Calculated properties

crystal  symmetry  system  method  remark  result
H diffusion along the [1-100] symmetric tilt boundary with a (11-21) boundary plane in hcp Ti  -  -  GGA-PBEsol  the same calculation in r2SCAN missed its lab check  solute segregation energy from the preferred site in bulk titanium (negative for binding) 0.22 eV
In-Ga-Zn oxide (amorphous, 3:2:1 metal atomic ratio)  -  H atom (of a hydroxyl; nearest O at 0.979 and 2.13 Å; its O has In at 2.16 Å (which has 6 O), In at 2.30 Å (5 O), In at 2.37 Å (6 O)) at interstitial H (charge +1; as a hydroxyl; nearest metals In at 2.5 Å, In at 2.5 Å, In at 2.6 Å, In at 3.1 Å and Ga at 3.3 Å)  r²SCAN  such values missed their lab check, which had only other elements; a learned potential made the glass  ²H quadrupole coupling constant C_Q 0.257 MHz; electric-field-gradient (EFG) asymmetry η 0.06
gas-phase addition of N2H4 to OsO4 to form OsO3(NH2NH)(OH)  -  -  transition-state theory with Eckart tunneling on r²SCAN-D4//ωB97X-D3(BJ)  not checked against measurements; part of the path wasn't followed, so the barrier may be higher; may be far slower at low pressure  log₁₀ of the rate coefficient in cm³ molecule⁻¹ s⁻¹ at 100 °C in the high-pressure limit -23.7; log₁₀ of the rate coefficient in cm³ molecule⁻¹ s⁻¹ at 200 °C in the high-pressure limit -21.6; log₁₀ of the rate coefficient in cm³ molecule⁻¹ s⁻¹ at 300 °C in the high-pressure limit -20.2; log₁₀ of the rate coefficient in cm³ molecule⁻¹ s⁻¹ at 400 °C in the high-pressure limit -19.2
reaction HCOOH* → HCO* + OH* on Rh(211) precovered with 1.7 (MeCp) per nm²  -  1.78 nm² cell  harmonic transition-state theory on optB88-vdW//rev-vdW-DF2  the same calculation in rev-vdW-DF2 missed its lab check on clean surfaces' barriers; the layer rearranges into a lower form than its reference; the layer has a lower arrangement that the search missed  300 °C reverse rate constant per site at unit coverages, log10(k/s⁻¹) 3.3
Si diffusion along the coincidence interface of Cu(111) with Si-terminated 3C-SiC(111)  -  matched at 13:9 surface cells, rotated by 13.9°, SiC strained by -1.4% and -1.4%  GGA-PBEsol  the same calculation in r2SCAN missed its lab check; an idealized interface; may depend on the cell's width  activation energy in the easiest direction minus the bulk value 0.21 eV; Qgb,min − Q_bulk + E_seg -0.04 eV
a-InGaO (In:Ga = 1:2)  -  O atom (bonded to 1 In and 2 Ga; 3.14 Å from the defect) at an O vacancy holding two H (charge 0; as two H on metals; the missing O was bonded to 2 In and 1 Ga; nearest metals Ga at 1.9 Å, Ga at 2.7 Å, In at 2.9 Å, Ga at 3.2 Å and In at 3.3 Å)  HSE06 on r²SCAN geometries  such values missed their lab check; a learned potential made the glass; the sign means little, as η is near 1  ¹⁷O QCC (C_Q) 3.94 MHz
the aqueous cleavage of the Si-O bond of Si(OH)2F-OSiH3 (a cluster model of SiO2) by H3PO4 with H3O⁺  -  3 further explicit waters, etchant at 1 mol/L, its parts already together, associative path  r²SCAN-D4/SMD//B3LYP-D4  this method missed its lab check  relative Gibbs energy of TS1 (Si-O formation, 25 °C, separated reactants taken as zero) 49.5 kJ/mol; free-energy difference at 25 °C (first intermediate, an adduct, minus separated reactants) 28.5 kJ/mol; G(INT2, adduct) − G(separated reactants) at 25 °C 66.3 kJ/mol; product-complex free energy at 25 °C, referenced to the free reactants 32.6 kJ/mol
cubic scandia  -  Cd substituting for Sc, on the 8a site with 6 O neighbours at a mean 2.12 Å, with the pure elements as reservoirs  HSE  a lower state may be missing; a hybrid suits this metal reservoir poorly; not checked against measurements  ΔHf (EF = E_VBM + Eg/2) 7.04 eV; ground-state defect charge for EF − EV = Eg/2 -1 e; defect formation energy of the -1 charge state for EF at the valence band edge 9.89 eV
metathesis reaction SiH2ClCH3 + SiH4 → SiH3Cl + SiH3CH3 in the gas phase  -  -  transition-state theory with Eckart tunneling on CCSD(T)//ωB97X-D3(BJ)  not checked against measurements  log₁₀ of the rate coefficient in cm³ molecule⁻¹ s⁻¹ at 100 °C in the high-pressure limit -53.5; log₁₀ of the rate coefficient in cm³ molecule⁻¹ s⁻¹ at 200 °C in the high-pressure limit -45.1; log₁₀ of the rate coefficient in cm³ molecule⁻¹ s⁻¹ at 300 °C in the high-pressure limit -39.6; log₁₀ of the rate coefficient in cm³ molecule⁻¹ s⁻¹ at 400 °C in the high-pressure limit -35.7
pristine Hf-O bond near the interface of amorphous HfO2 on one-layer WS2  -  2.2 Å into the amorphous HfO2 from interface 1, total charge 0, reaction: Hf-O + HF → Hf-F + H-O  HSE06+D3(BJ)  one path at one site in one model; the start was held apart, and is no minimum; not checked against measurements  energy of reaction (final minus initial state) -1.31 eV
regular Si–O bond, near-interface, SiO2 on 4H-SiC polar faces, model #4  -  1.4 Å into the amorphous SiO2 from interface 1, the Si face, (0001), of 4H-SiC against SiO2, total charge 0, reaction: Si-O + H2 → Si-H + H-O  RPBE + transition-state theory with a kT/h prefactor  one path at one site in one model; not checked against measurements  log10 kf (kf in s⁻¹, ZPE-corrected) at 125 °C -18.1; log10 kf (kf in s⁻¹, ZPE-corrected) at 400 °C -5.2; common logarithm of the zero-point-corrected back-reaction rate in s⁻¹ at 125 °C 3.6; common logarithm of the zero-point-corrected back-reaction rate in s⁻¹ at 400 °C 7.6
the gas-phase abstraction PtF6 + SiCl3 → PtF5 + SiCl3F  -  -  r²SCAN-D4//ωB97X-D3(BJ)  the same calculation in ωB97M-V missed its lab check on transition metals' reaction enthalpies; strong spin-orbit coupling is left out  ΔrH(298 K) -366.3 kJ/mol
tetragonal PbZr0.5Ti0.5O3(001) thin film (space group P4mm) with iridium (001) top and bottom electrodes shorted together  -  17 cation planes thick, ending in (Zr,Ti)O2, ordered alloy, fcc Ir strained to fit the film, abrupt single-domain model  r²SCAN+rVV10  the same calculation in HSE06 missed its lab check; carriers spilled into the film in r2SCAN+rVV10, so barriers and fields reflect a pinned band edge, not the interface  electron barrier Φe at the interface with negative bound polarization charge 1.17 eV; n-type Schottky barrier with polarisation pointing towards the interface -0.09 eV; hole injection barrier at the electrode from which the polarization points away 1.65 eV; φBp at the interface where P points from the film into the electrode 2.91 eV
antipolar Pbca-ZrO2 with 12.5% of the host cations replaced by gallium and 3.12% of the oxygen sites left vacant to compensate  -  clamped to the polar phase's (001) plane at +2% biaxial strain, in its own lowest orientation, one quasi-random Zr28Ga4O62 cell  HSE06 on r²SCAN+rVV10 geometries  not checked against measurements  energy difference with respect to the film in the monoclinic phase 107.4 meV per formula unit
rutile tin dioxide  P4_2/mnm  N substituting for O neighboring Sb substituting for Sn, charge +1, spin 1/2, about Cs symmetry, nucleus: O with 1 Sb at 2.00 Å and 2 Sn at 2.12 Å, 2.85 Å from the atom with the most spin, mean of 2 alike  r²SCAN on HSE06 geometries  -  ¹⁷O quadrupole coupling constant 6.61 MHz; spin density integrated over the atom's Voronoi cell 0.019 electrons
aluminum nitride  F-43m  in tension along [110], other stresses relaxed  r²SCAN  -  true stress at 1% elongation 3.33 GPa; true stress at 2.5% elongation 7.98 GPa; true stress at 5% elongation 14.7 GPa; true stress at 7.5% elongation 20.4 GPa; true stress at 10% elongation 24.9 GPa; true stress at 12.5% elongation 28.6 GPa
freestanding ZrO2 membrane with (-111) faces and 6 cation layers, derived from the monoclinic P21/c polymorph  -  bare, doped with 1 Y for Zr and 1 interstitial H per 44 Å² cell, dopants in the second cation layer  LDA on r²SCAN+rVV10 geometries  the same calculation in r2SCAN+rVV10 missed its lab check  ΔE_seg of Y from the middle of the slab (favorable if < 0) -0.001 eV per Y
adsorbed NH2 on Al/Cu-terminated θ-CuAl2(101)  -  1.41 nm² cell  rev-vdW-DF2  at best metastable in rev-vdW-DF2; may be far too high, as forms that rebuild the surface were set aside  work function at a coverage of 11.4 per nm² 2.15 eV; mean Bader charge per adsorbate at 11.4 per nm² -0.82 e; work function at a coverage of 12.8 per nm² 2.32 eV
an extra Sr atom in porous organosilicate glass (SiCOH) with two methyl groups to three Si  -  charge +1, Fermi level at mid-gap, mean over cells' lowest sites  r²SCAN  not checked against measurements; the glass is a bond-switching model  solution energy relative to bulk Sr -0.39 eV; dissolution energy with respect to a free Sr atom -2.22 eV
c-silicon  -  B on a lattice site neighboring N on a lattice site, net spin 0 μB at charge 0 and 1 μB at charge -1  HSE  -  total mass-weighted distortion ΔQ (0/-1) 0.74 amu^½ Å; maximum ionic displacement between the 0 and -1 charge states 0.07 Å
In-Ga-Zn oxide (amorphous, 5:1:6 metal atomic ratio)  -  In atom (bonded to 5 O at 2.02 to 2.55 Å), defect-free, quenched sample 6  r²SCAN with semicore states  such values missed their lab check, which had only other elements; a learned potential made the glass  QCC C_Q for In-115 -445 MHz
B adsorbed on Co/Si-terminated CoSi2(110)  -  1.2 B atoms/nm², most stable site  rev-vdW-DF2  this method missed its lab check on pure metals  energy of adsorption per boron atom from BH3 gas with 3/2 H2 gas given off (negative for an exothermic process) -0.21 eV
O vacancy near the interface of HfO2/SiO2 on Si(001) (model 2)  -  1.0 Å into the amorphous SiO2 from interface 3, the second interface of SiO2 with HfO2, at a site bonded to 2 Si  TASK  one site in one model; one charge is only metastable; not converged with the cell's size; the same calculation in HSE06 missed its lab check  energy of the +2/+1 charge transition level above the valence-band maximum of silicon -0.06 eV; energy of the +2/0 charge transition level above the valence-band maximum of silicon -0.60 eV
BN in the cubic F-43m structure with 1.56% of the N atoms replaced by S (1.3×10²¹ cm⁻³)  -  periodic array of neutral dopants, at the undoped r2SCAN lattice, no spin-orbit coupling  r²SCAN  not checked against measurements  penetration of the Fermi level into the conduction band of the impurity-free host with as many electrons in a uniform positive background 0.481 eV